DFT results

* Ga3 S1 Se2 [P3m1], Te on the Se site (Te_Se) (site 4 of 4), sublattice concentration 1/12: rVV10 substitution energy 0.65 eV
* Ni2Cu4Al9 [P-3m1]: AM05 density of states within about 0.4 eV of the Fermi level 0.227 states/eV per atom
* Ca1 Ga2 Mg5 [Immm], Cd on the Ga site (Cd_Ga), sublattice concentration 1/6: AM05 (remark: doubtful: it includes the strain energy of another functional's geometry) substitution energy 0.20 eV
* Co5 Fe11 [P4/mmm], neutral vacancy on the Fe sublattice (V_Fe) (site 1 of 4), 32-atom simulation cell: PBEsol+DMFT largest lasting moment of a d shell in the paramagnet 2.363 μB, largest instantaneous moment of a d shell 2.663 μB
* Au1 Cl6 Cs2 Cu1 [I4/mmm]: r²SCAN lattice constant a 7.214 Å, lattice constant c 10.87 Å
* (010) Al2 C1 Fe2 La2 surface [C2/m], 6.3-Å-thick slab: GGA-PBEsol density of states within about 0.2 eV of the Fermi level 1.060 states/eV per atom
* (001) C2 Rh1 U2 surface [I4/mmm], 12.3-Å-thick slab: CHGNet 0.3.0 (machine-learned potential) surface energy 1.61 J/m²
* Au4 Sc5 Zr1 [P4/mmm]: r²SCAN energy of formation -0.70 eV per atom
* Cd5 Te6 Zn1 [R3], Sb on the Te site (Sb_Te) (site 3 of 4), sublattice concentration 1/12: PBEsol+D3(BJ) computed gap between filled and empty levels 0.000 eV
* Al9 Cu1 Ni1 Pt4 [Cm], neutral vacancy on the Pt sublattice (V_Pt) (site 1 of 4), 45-atom supercell, elemental reference states: vdW-DF2 (remark: doubtful: it includes the strain energy of another functional's geometry) defect formation energy 1.11 eV
* Bi1 La1 Y1 [P4/nmm]: HISS computed band gap 0.00 eV
* (100) Ca1 Co2 Sn2 surface [I4/mmm], 6.3-Å-thick slab: vdW-DF-cx+SOC density of states within about 0.2 eV of the Fermi level 1.294 states/eV per atom, largest spin moment on one atom 1.364 μB, largest orbital moment on one atom, in size 0.171 μB